{"formula": "InAs", "sg": "F-43m", "case": "slip by 1/6[11-2] on (111), in the glide set", "xc": "LDA on r2SCAN geometries", "remark": "not checked against measurements", "unstable SFE with out-of-plane relaxation only [mJ/m²]": 1094, "GSFE at full slip (normal relaxation only) [mJ/m²]": 38.8}